Computed values

Formula & Symmetry & System & Method & Remark & Result \\
\hline
AgAuMg$_2$ & Fm-3m & (110) slab, t$_{film}$ = 9.2 Å & DFT (LDA) & - & density of states within about 0.2 eV of the Fermi level 0.366 states/eV per atom \\
Al$_2$Cu$_5$Si & I4/mmm & (100) slab, t$_{film}$ = 9.4 Å & r2SCAN+D4 & doubtful & density of states within about 0.2 eV of the Fermi level 0.371 states/eV per atom \\
AgCu4Al2 & - & (100) film, about 8 Å thick (on the ordered crystal's own axes), with Ni for the outermost Ag & DFT-r2SCAN & - & density of states within about 0.2 eV of the Fermi level 0.334 states/eV per atom \\
CuMo & P4/mmm & (110) slab, t$_{film}$ = 9.0 Å & SCAN+rVV10 & - & density of states within about 0.2 eV of the Fermi level 1.157 states/eV per atom \\
Ca2BiS & R-3m & (11-20) surface, 6.0 Å film & optPBE-vdW & doubtful & density of states within about 0.2 eV of the Fermi level 0.572 states/eV per atom \\
dihafnium silicide & - & (10-10)-oriented film, with a thickness of about 12 Å & DFT-PBEsol & - & density of states within about 0.2 eV of the Fermi level 0.755 states/eV per atom \\
Ru$_2$TbP$_2$ & I4/mmm & (100) slab, t$_{film}$ = 4.0 Å & DFT-PBEsol & - & density of states within about 0.2 eV of the Fermi level 1.953 states/eV per atom; spin polarisation near the Fermi level -60.48 %; largest spin moment on one atom 5.780 μB \\
Sc4WRu5 & P4/mmm & (110) surface, 4.4 Å film & DFT-r2SCAN & doubtful & density of states within about 0.2 eV of the Fermi level 0.608 states/eV per atom \\
TaHf$_2$S$_4$Se$_2$ & C2/m & - & r2SCAN+D3(BJ) & - & density of states within about 0.2 eV of the Fermi level 0.328 states/eV per atom \\
MnOF$_2$ & P2$_1$/c & (010) slab, t$_{film}$ = 7.4 Å & DFT-PBEsol & - & density of states within about 0.2 eV of the Fermi level 0.224 states/eV per atom; spin polarisation near the Fermi level 100 %; largest spin moment on one atom 3.490 μB \\
AlMg$_4$Ca$_5$ & P4/mmm & - & MS0 & - & density of states within about 0.2 eV of the Fermi level 0.713 states/eV per atom \\
Au$_5$La$_4$Ca & - & (110)-oriented film, approximately 10 Å thick, {110} in cubic notation & DFT-PBEsol & - & density of states within about 0.2 eV of the Fermi level 0.841 states/eV per atom \\